Calculated properties

r²SCAN gives HfGeSi₂O₈ (C2/m, no. 12) a hole mass (harmonic mean over directions) of 1.481 m_e.